amorphous Si:H (12 at.% H, density 2.099 g/cm³); r²SCAN+rVV10 (remark: a learned potential made the glass; this method failed its lab check; its conductivities tend to be low); Allen-Feldman thermal conductivity (600 K) 0.693 W/(m K)
amorphous ZnSnMgOx (Zn:Sn:Mg = 58:24:18); r²SCAN+rVV10 (remark: a learned potential made the glass; this method failed its lab check; its conductivities tend to be low); Allen-Feldman thermal conductivity (100 K) 0.442 W/(m K); Allen-Feldman thermal conductivity (150 K) 0.585 W/(m K); Allen-Feldman thermal conductivity (200 K) 0.685 W/(m K); Allen-Feldman thermal conductivity (250 K) 0.753 W/(m K); Allen-Feldman thermal conductivity (400 K) 0.857 W/(m K); Allen-Feldman thermal conductivity (500 K) 0.887 W/(m K)